First-principles data

C22H24CuN4O4 in P-1, (11-1) surface, ending in O (out of CONH) over half a plane of C2O2H4, 2 C, CH3, CNH (out of CONH) and CH, from the bulk band edges; HSE06; electron affinity (EA): 3.53 eV